DFT results

intermetallic CuAl2 (space group I4/mcm, no. 140), freestanding 0.99 nm thick membrane with (110) surface orientation, made, 9 atomic layers, both faces Al-terminated and cut 1.35 Å above the next Al layer, with 4.9 Cl atoms/nm² adsorbed in an ordered layer on the top face, 300 K, current along [1-1-1] by PBEsol on rescaled r²SCAN geometries (remark: not checked against measurements) → width-normalized ballistic conductance at ΔEF = -0.2 eV 7.18 G₀/nm, width-normalized ballistic conductance at ΔEF = -0.1 eV 7.39 G₀/nm, width-normalized ballistic conductance at ΔEF = +0.1 eV 6.45 G₀/nm, width-normalized ballistic conductance at ΔEF = +0.2 eV 6.40 G₀/nm
interstitial H in amorphous In-Al-Zn oxide (In:Al:Zn = 3:1:2) by HISS + transition-state theory with r²SCAN prefactors (remark: a learned potential made the glass; the activation energy is too high, to judge by measurements on In-Ga-Zn oxides) → std. dev. over samples of the defect's diffusion activation energy, q = +1, 100–400 °C 0.18 eV
Zn2SnO4 (P4122) with Si on 6.25% of the Zn sites (1.5×10²¹ cm⁻³), periodic array of neutral dopants, site beside 4 O, at the undoped r2SCAN lattice, site symmetry 2, no spin-orbit coupling by HSE06 on r²SCAN geometries (remark: not checked against measurements; another form is close in energy, and other methods may prefer it) → rms electron–impurity matrix element times supercell volume at momentum transfer 0.81 Å⁻¹, 1.69 eV from the band edge 11 eV Å³
the gas-phase dissociative electron attachment e⁻ + MnCp(CO)2(PH3) → Mn(CO)2(PH3)⁻ + Cp by r²SCAN-D4//ωB97X-D3(BJ) (remark: not checked against measurements; the double hybrid and the other functionals disagree) → thermochemical onset at 0 K 3.57 eV
oxidation of the Si-H bond of Si(OSiH3)2(SiH3)-H by ClO⁻ in aqueous solution, Si(OSiH3)2(SiH3)-H modelling native SiOx on Si, 3 further explicit waters, etchant at 1 mol/L, multistep oxidation by PBE0-D3(BJ)/SMD//B3LYP-D4 (remark: this method missed its lab check; the change with temperature is unreliable; only the oxidant's O transfer was searched, and its Cl transfer may be much faster) → log10(k_Eyring/s⁻¹) per bond at 80 °C with 1 mol/L etchant 2.7
NbAs (space group I41md), free-standing 2.95 nm thick (001) film, 20 atomic layers, unlike faces with the top one Nb-terminated, with 8.3 H atoms/nm² adsorbed in an ordered layer on the top face, 300 K, current along the more conductive in-plane <100> axis by PBEsol + non-self-consistent spin-orbit coupling on rescaled r²SCAN geometries (remark: not checked against measurements; functionals differ widely on its moments) → Sharvin conductance per unit width 9.22 G₀/nm, ballistic electrical conductance divided by cross-section area 0.245 ×10¹⁵ S/m², ballistic conductance per area normalized to the bulk value 5.27, conductivity relative to bulk at the same constant relaxation time 4.44
clean m-HfO2(001), surface O atom (bonded to 2 Hf, and to Ga of the adsorbate; 0.3 Å below the adsorbate-free surface's top heavy atom) beside intact adsorbed GaMe3, coverage 0.95 per nm² by PBEsol ΔSCF on r²SCAN+rVV10 geometries (remark: its lab check passed, but had no case like this; the surface is metastable, as it has a lower form) → O 1s binding energy (referenced to the vacuum level of the adsorbate-free surface, calibrated to one measured line) 535.67 eV, O 1s binding energy shift relative to the substrate peak -0.51 eV
α-quartz SiO2(0001) with 9.7 geminal silanols per nm² after addition of 4.2 HCl per nm², recoil ejection of HCl from the surface, kick along the outward normal to the group HCl as a whole, which has no covalent bonds to the surface and whose H lies 0.93 Å below the highest atom, 1.44 nm² cell at 0 K, one trajectory after a recoil of 0.381 eV by r²SCAN molecular dynamics (remark: may be off, as the trajectory didn't conserve energy well) → attractive force drawing HCl back to the surface after 314.8 fs 0.08 eV/Å, attractive force drawing HCl back to the surface after 383.8 fs 0.07 eV/Å
sublimation 1/3 Na3(C7H18NSi)3(s) → NaC7H18NSi(g) (C7H18NSi has SMILES CC(C)(C)[N-][Si](C)(C)C), molecular crystal, space group P-1, 2 formula units per primitive cell, an ordered model of a disordered crystal by r²SCAN+rVV10//rev-vdW-DF2 (remark: the same calculation in rev-vdW-DF2 missed its lab check on differences between like compounds) → static sublimation energy without vibrational contributions 169.3 kJ/mol, enthalpy of sublimation at 298 K, estimated as the static sublimation energy minus 2RT 164.3 kJ/mol
a-InGaO (In:Ga = 1:5), random atom, defect-free by LAK ΔSCF on r²SCAN geometries (remark: not checked against measurements; a learned potential made the glass) → site-averaged O 1s CLS (64 sites, site BE minus mean O BE in the defect-free film) -0.02 eV, lowest O 1s core-level shift among 64 sites, relative to the mean O 1s binding energy of the defect-free film -0.87 eV, XPS binding-energy shift of O 1s from the oxygen average in the defect-free film (highest value among 64 sites) 0.97 eV, 1σ spread of the O 1s core-level binding-energy shift over 64 sites 0.38 eV, mean O 1s core-level binding-energy shift over the 37 sites bonded to 3 Ga (relative to the O mean in the defect-free film) 0.07 eV, mean O 1s binding-energy shift of the 21 sites coordinated by 1 In and 2 Ga, referenced to the mean for O in the defect-free film -0.13 eV
molybdenum carbide MoC (space group P-6m2, no. 187), point defect F(i), under 1 bar of F2, if no compound forms by PBEsol on rescaled r²SCAN geometries (remark: not checked against measurements) → log₁₀ solubility of F (F/host atomic ratio) at 100 °C -35.6, log₁₀ solubility of F (F/host atomic ratio) at 400 °C -21.6, log₁₀ solubility of F (F/host atomic ratio) at 800 °C -15.0
crystalline GaP (F-43m) containing 6.25 Zn_Ga impurities per hundred Ga sites (1.5×10²¹ cm⁻³), periodic array of neutral dopants, at the undoped r2SCAN lattice, no spin-orbit coupling by r²SCAN (remark: not checked against measurements) → depth of the Fermi level below the VBM (pristine host, same hole density, compensating jellium) 0.333 eV